First-principles data

Within RPBE, O vacancy in the vicinity of the a-SiO2/a-La2O3 interface (1.8 Å into the amorphous La2O3 from interface 1, total charge 0, reaction: the O vacancy + H2 → 2 H on its cations) (remark: one path at one site in one model; the top is that of the reactants' approach, before the bond breaks; a lower spin state wasn't relaxed; not checked against measurements) is found to have an energy of the transition state relative to the neutral site alone and H2 in the gas of 0.73 eV.
V_O near the SiO2/polar-face 4H-SiC interface (model 3) (0.7 Å into the amorphous SiO2 from interface 1, the Si face, (0001), of 4H-SiC against SiO2, total charge 0, reaction: among the atoms of Si-Si + H2, a step that breaks H-H and forms Si-H and Si-H) was studied in r²SCAN+rVV10 (remark: one path at one site in one model; a more direct path may be much lower; not checked against measurements), where its energy of the transition state relative to the neutral site alone and H2 in the gas equals 1.13 eV.